Simulation summary

Within hybrid DFT (HSE06), Zr-site Co (Co_{Zr}) in monoclinic zirconia (charge +1, spin 2, about C1 symmetry, nucleus: O with 1 Co at 1.94 Å and 3 Zr at 2.23 to 2.35 Å, 1.94 Å from the atom with the most spin) (remark: a lower, rearranged state exists; the ground state is unsure) is found to have an isotropic ¹⁷O hyperfine coupling a of -3.77 MHz, an axial ¹⁷O hyperfine coupling b (A∥ = a + 2b) of 1.82 MHz, a quadrupole coupling eQVzz/h of ¹⁷O of -4.78 MHz, a field-gradient asymmetry η of 0.18, a net spin on the atom (in its Voronoi cell) of 0.017 electrons and a net s spin on the atom (in its PAW sphere) of 0.002 electrons.

Within PBEsol on HSE06 geometries, Al-site Hf complexed with Al-site Mg (Hf_{Al}–Mg_{Al}) in alpha-alumina (space group R-3c, rhombohedral) (charge -1, spin 1/2, about C3 symmetry, nucleus: O with 3 Al at 1.83 to 1.96 Å and 1 Hf at 2.05 Å, 2.05 Å from the atom with the most spin, mean of 3 alike) is found to have an isotropic ¹⁷O hyperfine coupling a of -1.68 MHz, an axial ¹⁷O hyperfine coupling b (A∥ = a + 2b) of -2.77 MHz, a quadrupole coupling eQVzz/h of ¹⁷O of 2.49 MHz and a net spin on the atom (in its Voronoi cell) of 0.043 electrons.

Within DD-PBE0 on HSE06 geometries, O-site F complexed with Hf-site W (F_{O}–W_{Hf}) in ordered Hf0.5Zr0.5O2 (space group Pc, monoclinic) (polar orthorhombic phase, Hf and Zr in alternate (001) planes, charge 0, spin 3/2, on the O site with 2 Hf and 1 Zr at a mean 2.11 Å, about C1 symmetry, nucleus: O with 2 Zr at 2.01 to 2.14 Å and 1 W at 2.06 Å, 2.06 Å from the atom with the most spin) is found to have an isotropic ¹⁷O hyperfine coupling a of -1.45 MHz, an axial ¹⁷O hyperfine coupling b (A∥ = a + 2b) of 2.08 MHz and a net spin on the atom (in its Voronoi cell) of 0.113 electrons.

Zn-site Li complexed with Zn-site Na (Li_{Zn}–Na_{Zn}) in zinc oxide (charge -1, spin 1/2, about C1 symmetry, nucleus: O with 1 Li at 1.93 Å and 3 Zn at 1.93 to 1.95 Å, 2.92 Å from the atom with the most spin) was studied in PBEsol on HSE06 geometries, where its isotropic ¹⁷O hyperfine coupling a equals -5.06 MHz, its axial ¹⁷O hyperfine coupling b (A∥ = a + 2b) equals -10.8 MHz, its quadrupole coupling eQVzz/h of ¹⁷O equals 2.26 MHz and its net spin on the atom (in its Voronoi cell) equals 0.067 electrons.

Si-site Hf complexed with Li in an interstitial position (Hf_{Si}–Li_{i}) in alpha-quartz silica (space group P3_221, trigonal) (charge 0, spin 1/2, about C2 symmetry, nucleus: O with 2 Si at 1.62 to 1.63 Å, 3.49 Å from the atom with the most spin, mean of 2 alike) was studied in PBEsol on HSE06 geometries (remark: this charge is never the stable one), where its isotropic ¹⁷O hyperfine coupling a equals -11.8 MHz, its axial ¹⁷O hyperfine coupling b (A∥ = a + 2b) equals -0.69 MHz, its quadrupole coupling eQVzz/h of ¹⁷O equals -5.21 MHz and its net spin on the atom (in its Voronoi cell) equals 0.014 electrons.

Within DD-PBE0 on HSE06 geometries, Hf-site Al complexed with O-site F (Al_{Hf}–F_{O}) in o-hafnium oxide (space group Pca2_1, orthorhombic) (charge +1, spin 1/2, on the O site with 3 Hf at a mean 2.10 Å, about C1 symmetry, nucleus: O with 3 Hf at 2.01 to 2.21 Å, 2.78 Å from the atom with the most spin) (remark: a lower, rearranged state exists; the electron may be partly the host's own) is found to have an isotropic ¹⁷O hyperfine coupling a of -6.13 MHz, an axial ¹⁷O hyperfine coupling b (A∥ = a + 2b) of -5.66 MHz, a quadrupole coupling eQVzz/h of ¹⁷O of 1.72 MHz and a net spin on the atom (in its Voronoi cell) of 0.032 electrons.

Within DD-PBE0 on HSE06 geometries, O-site S (S_{O}) in magnesium oxide (charge +3, spin 1/2, about C1 symmetry, nucleus: O with 6 Mg at 2.10 to 2.17 Å, 2.84 Å from the atom with the most spin) (remark: this charge is never the stable one) is found to have an isotropic ¹⁷O hyperfine coupling a of -13.7 MHz, an axial ¹⁷O hyperfine coupling b (A∥ = a + 2b) of -12.8 MHz, a quadrupole coupling eQVzz/h of ¹⁷O of 1.46 MHz and a net spin on the atom (in its Voronoi cell) of 0.075 electrons.

Within DD-PBE0 on HSE06 geometries, In-site Ga complexed with In-site Zn (Ga_{In}–Zn_{In}) in bixbyite indium oxide (space group Ia-3, cubic) (charge 0, spin 1/2, on the In site with 6 O at a mean 2.18 Å and the In site with 6 O at a mean 2.19 Å, about C1 symmetry, nucleus: O with 1 Ga at 1.97 Å and 2 In at 2.20 to 2.23 Å, 2.74 Å from the atom with the most spin) (remark: a lower, rearranged state exists) is found to have an isotropic ¹⁷O hyperfine coupling a of -7.68 MHz, an axial ¹⁷O hyperfine coupling b (A∥ = a + 2b) of -9.52 MHz, a quadrupole coupling eQVzz/h of ¹⁷O of -2.54 MHz and a net spin on the atom (in its Voronoi cell) of 0.054 electrons.